Computed values

IrAlO4 [#59] by r2SCAN meta-GGA -> DOS within ~0.4 eV of EF 0.321 states/eV per atom, configurational energy (I41md ordering taken as zero) 3.767 meV per atom
Ti4Mn2Rh4Au2Al3Ga [#42], uniaxial [010] strain of -1.5% by DFT (PBEsol) -> DOS within ~0.4 eV of EF 0.466 states/eV per atom, energy difference ΔE with respect to the unstrained lattice 1.786 meV per atom, longitudinal stress in uniaxial tension (+) or compression (−) -2.545 GPa
MnFe2Pd2Ni7 [#25], biaxially strained by +1.5% in the (001) plane by vdW-DF -> DOS within ~0.4 eV of EF 0.814 states/eV per atom, spin polarization near EF -46.61 %, largest atomic spin magnetic moment 3.478 μ_B
HfTiCr4 [#51] by vdW-DF3-opt2 -> DOS within ~0.4 eV of EF 0.730 states/eV per atom
LaMnAl6 [P4/mmm], spins alternating (100) planes by HSE06 hybrid DFT -> DOS within ~0.4 eV of EF 0.320 states/eV per atom, largest atomic spin magnetic moment 3.404 μ_B
Ga7As3Bi4 [R3m], on the lattice of Al7As3Bi4 by r2SCAN meta-GGA -> DOS within ~0.4 eV of EF 0.078 states/eV per atom
MgCdSc3Ag [#139], biaxially strained by +2% in the (110) plane by r2SCAN+SOC -> DOS within ~0.4 eV of EF 0.886 states/eV per atom
Mn3Se4 [#176] by DFT-LDA -> DOS within ~0.4 eV of EF 0.763 states/eV per atom, spin polarization near EF -11.87 %, largest atomic spin magnetic moment 2.613 μ_B
Rh6Zn3Al2Ga [#65] by HSE12 -> DOS within ~0.4 eV of EF 0.208 states/eV per atom
ZnV2O4 [R3m], spins ferromagnetic by MS1 -> DOS within ~0.4 eV of EF 0.590 states/eV per atom, spin polarization near EF 35.56 %, largest atomic spin magnetic moment 1.916 μ_B; vs experimental value: ZnV2O4 (Fd-3m): ordered moment 0.8 μB (for V)
C10H6Cl2AuI4N2 [#2] by r2SCAN+rVV10 -> DOS within ~0.4 eV of EF 0.112 states/eV per atom
Mn5Pt [Cmmm], +1.12% shear strain between [001] and [100] by DFT (PBEsol) -> DOS within ~0.4 eV of EF 1.000 states/eV per atom, energy difference ΔE with respect to the unstrained lattice 1.035 meV per atom, shear stress τ 2.526 GPa
NbNiGe [#62], biaxially strained by +2% in the (001) plane by TM -> DOS within ~0.4 eV of EF 0.619 states/eV per atom
Au2Cu2O3 [#141] by mBEEF (remark: doubtful) -> DOS within ~0.4 eV of EF 0.174 states/eV per atom, largest atomic spin magnetic moment 0.637 μ_B
Ti2Rh2Co2ZnAl [#115], ordered P-4m2 structure with 33% unlike-atom pairs by MS-B86bl -> DOS within ~0.4 eV of EF 0.546 states/eV per atom
LiTaO2 [P-6m2] by DFT (PBEsol) -> DOS within ~0.4 eV of EF 0.464 states/eV per atom, configurational energy (P63/mmc ordering taken as zero) 618.7 meV per atom